Computed values

CoNiSnS$_4$ [Cm, no. 8]
functional: MACE-MPA-0 (machine-learned potential)
lowest zone-centre optic mode frequency (negative when imaginary): 69.35 cm⁻¹

BiTaSe4 [Cm], -1% biaxial strain in the (100) plane
functional: PBE+D3(BJ)
lattice parameter a: 12.54 Å
cell length b: 3.584 Å
lattice parameter c: 6.711 Å
crystallographic density D$_x$: 7.906 g/cc
⟨d$_{NN}$⟩: 2.623 Å
minimum first-shell coordination distance d$_{min}$ of Se: 2.507 Å

AgZn$_3$ [P$\bar{6}$m2, no. 187], +3.6% (0001) biaxial strain, out-of-plane dimension fixed
functional: PBE+D4
remark: doubtful
density of states within about 0.2 eV of the Fermi energy: 0.235 states/eV per atom
Fermi-surface average of v$_F$: 11.45 10⁵ m/s
total energy per atom referenced to zero strain: 21.58 meV per atom

HgPb [P$\bar{6}$m2, no. 187]
functional: GGA-PBEsol
lowest zone-centre optic mode frequency (negative when imaginary): 24.79 cm⁻¹

CaFCl [P6$_3$/mmc, no. 194], ε$_{biax}$ = +2% in the (11$\bar{2}$0) plane
functional: HSE06@PBE
calculated E$_g$^dir: 7.093 eV

ordered CdSe$_{0.5}$Te$_{0.5}$ [Cm, no. 8], ε$_{biax}$ = -2% in the (001) plane
functional: GGA-PBEsol
V/N: 30.4 Å^3/atom

Au$_4$PbSnP$_4$ [Amm2, no. 38]
functional: GGA-PBE
V/N: 21.5 Å^3/atom

GaGe [F$\bar{4}$3m, no. 216], lattice parameters set to SnGe values
functional: rSCAN
density of states within about 0.2 eV of the Fermi energy: 0.709 states/eV per atom
Fermi-surface average of v$_F$: 6.404 10⁵ m/s

Hf5ZrN6 [P-6m2], at 16 GPa
functional: LAK
V/N: 11.3 Å^3/atom

CsBiO3 [Pm-3m], on the lattice of RbBiO3
functional: GGA-PBEsol
⟨d$_{NN}$⟩: 2.305 Å
avg. NN distance at the Cs site (12 neighbors): 3.010 Å

bcc Ta
functional: GGA-PBEsol
crystallographic density D$_x$: 17.02 g/cc
⟨d$_{NN}$⟩: 2.841 Å
lattice parameter a: 3.281 Å
avg. NN distance at the Ta site (8 neighbors): 2.841 Å
measured: density = 16.6 g/cm³ (bulk), a = 3.3 Å (bcc, bulk)

SbAlPAs [R3m]
functional: DFT-LDA
crystallographic density D$_x$: 4.059 g/cc
⟨d$_{NN}$⟩: 2.462 Å
lattice parameter a: 3.871 Å
lattice parameter c: 24.07 Å
avg. NN distance at the Sb site (4 neighbors): 2.865 Å

W$_2$Mo [Cmme, no. 67], ε$_{biax}$ = +2.4% in the (001) plane
functional: r²SCAN
calculated band gap: 0.00 eV

ordered Al$_{0.25}$In$_{0.75}$N [Cm, no. 8]
functional: HSE
calculated band gap: 1.55 eV

Ga$_2$AlP$_2$As [P3m1, no. 156]
functional: PET-OMat-S (machine-learned potential)
compression modulus: 72 GPa

tetragonal BaNi$_2$As$_2$ [I4/mmm, no. 139], at p = 3 GPa
functional: RPBE
density of states within about 0.2 eV of the Fermi energy: 0.765 states/eV per atom